Simulation summary

According to PET-MAD-S 1.6 (machine-learned potential), Y6Ag4AlGa (C2/m) (+0.8% biaxial strain in the (010) plane) has a strain energy of 1.081 meV atom⁻¹ and an average in-plane stress (tensile positive) of 0.932 GPa.
At the PET-OMAD-S (machine-learned potential) level, rhombohedral BiCaBaBr (R-3m) (-4.5% uniaxial deformation along [1-100], cell otherwise fixed) shows a strain energy of 10.45 meV atom⁻¹ and a uniaxial normal stress (compression negative) of -2.022 GPa.
At the r2SCAN+D3(BJ) level, rhombohedral Bi2Se3 (R-3m) (uniaxial strain ∥ [1-100]: +1.5%) shows a strain energy of 1.304 meV atom⁻¹ and a uniaxial normal stress (compression negative) of 0.978 GPa.
According to DFT (PBEsol), monoclinic V2LiNaSe3S (C2/m) ((001)-plane biaxial strain: +1.5%) has a strain energy of 3.516 meV atom⁻¹ and an average in-plane stress (tensile positive) of 2.171 GPa.
According to MACE-MPA-0 (machine-learned potential), monoclinic InHgAs (C2/m) (uniaxial strain ∥ [001]: +1.2%) (remark: doubtful) has a strain energy of 0.246 meV atom⁻¹ and a uniaxial normal stress (compression negative) of 0.241 GPa.
At the r2SCAN meta-GGA level, triclinic Nb2GaScO8 (P-1) ((010)-plane biaxial strain: +1.5%) shows a strain energy of 5.158 meV atom⁻¹ and an average in-plane stress (tensile positive) of 5.139 GPa.
At the DFT (PBEsol) level, orthorhombic VGaO4 (Cmcm) (uniaxial strain ∥ [100]: -1.5%) shows a strain energy of 1.664 meV atom⁻¹ and a uniaxial normal stress (compression negative) of -2.971 GPa.
According to PBEsol+D3(BJ), cubic SiC2N4 (Pn-3m) ((001)-plane biaxial strain: +1%) has a strain energy of -0.097 meV atom⁻¹ and an average in-plane stress (tensile positive) of -0.107 GPa.
According to optB88-vdW, Hf3ZrO8 (P-4m2) (-3% biaxial strain in the (110) plane, other dimensions held) has a strain energy of 32.85 meV atom⁻¹ and an average in-plane stress (tensile positive) of -16.75 GPa.
According to MACE-MPA-0 (machine-learned potential), pretulite (ScPO4) (uniaxial strain ∥ [100]: +0.8%) has a strain energy of 0.404 meV atom⁻¹ and a uniaxial normal stress (compression negative) of 1.458 GPa.
According to DFT (PBEsol), delafossite InCuO2 ([0001], [11-20] shear strain component = +2.25%) has a strain energy of 0.387 meV atom⁻¹ and a tangential stress of 0.405 GPa.
According to GFN1-xTB (tight binding), CuAu-ordered InGaP2 (P-4m2) (+2.4% biaxial strain in the (001) plane, other dimensions held) has a strain energy of 12.84 meV atom⁻¹ and an average in-plane stress (tensile positive) of 3.378 GPa.